When Cr5AlSi4 in P4/mmm is calculated with r2SCAN, the DOS near EF (about ±0.2 eV) is 0.532 states/eV per atom and the largest single-site spin moment (m_max) is 2.437 Bohr magnetons.